DFT results

hybrid DFT (HSE06) gives cobalt at an interstitial site (Co_{i}) in α-arsenic triselenide (remark: a lower state may be missing; a charge may not be stable; a further charge may be stable; this method missed its lab check) a lowest stable charge state q of -2 e.
DD-RSH-CAM gives molybdenum at an interstitial site (Mo_{i}) in GaAlSb2 (P-4m2) (ordered alloy) (remark: a lower state may be missing; this method missed its lab check) a lowest stable charge state q of 0.00 e.
hybrid DFT (HSE06) predicts that interstitial Pd in B4C (Cm) (remark: a lower state may be missing; this method missed its lab check) has a lowest stable charge state q of -2 e.
r2SCAN with HSE06 band edges gives platinum at an interstitial site (Pt_{i}) in cubic calcium fluoride (remark: a lower state may be missing; a further charge may be stable) a lowest stable charge state q of -2 e.
r2SCAN with HSE06 band edges gives an antimony atom occupying an indium lattice site (Sb_{In}) in InAl3P4 (P-43m) (ordered alloy) (remark: a charge may not be stable) a lowest stable charge state q of -1 e.
hybrid DFT (HSE06) predicts that argon at an interstitial site (Ar_{i}) in tetragonal germanium dioxide (remark: the carriers may be the host's own; a lower state may be missing; this method missed its lab check) has a lowest stable charge state q of 0.00 e.
r2SCAN+rVV10 with HSE06 band edges predicts that aluminum at an interstitial site (Al_{i}) in t-tellurium (remark: a lower state may be missing; a further charge may be stable; this method missed its lab check) has a lowest stable charge state q of -1 e.
DD-RSH-CAM gives a palladium atom occupying an aluminum lattice site (Pd_{Al}) in GaAl3P4 (P-43m) (ordered alloy) a lowest stable charge state q of -2 e.
r2SCAN with HSE06 band edges predicts that a vanadium atom occupying an yttrium lattice site in rhombohedral yttrium oxyfluoride (remark: the carriers may be the host's own; a charge may not be stable; this method missed its lab check) has a lowest stable charge state q of -3 e.
DD-RSH-CAM gives As on Mg's site in Mg3CdTe4 (P-43m) (an ordered alloy) (remark: a charge may not be stable; a further charge may be stable) a lowest stable charge state q of -3 e.
DD-RSH-CAM predicts that iron at an interstitial site (Fe_{i}) in cubic dysprosium oxide (remark: a lower state may be missing; this method missed its lab check) has a lowest stable charge state q of -1 e.
DD-RSH-CAM predicts that a vanadium atom occupying a zinc lattice site in zinc-blende ZnTe (remark: a charge may not be stable; this method missed its lab check) has a lowest stable charge state q of -1 e.
r2SCAN with HSE06 band edges gives interstitial Cl in rhombohedral LaAlO3 (R-3c) (remark: a lower state may be missing; a further charge may be stable; the guest may have taken a host atom's site) a lowest stable charge state q of -1 e.
r2SCAN+rVV10 with HSE06 band edges gives N on Te's site in alpha-GeTe (R3m) (remark: a further charge may be stable; this method missed its lab check) a lowest stable charge state q of -3 e.
hybrid DFT (HSE06) gives a rhenium atom occupying a scandium lattice site (Re_{Sc}) in cubic scandium oxide (Wyckoff 8a site, 6-fold coordinated by O, mean neighbour distance 2.12 Å) (remark: a charge may not be stable) a lowest stable charge state q of -2 e.
r2SCAN with HSE06 band edges gives interstitial Si in ZrO2 (Pca21) (remark: a lower state may be missing; the guest may have taken a host atom's site; a further charge may be stable) a lowest stable charge state q of -4 e.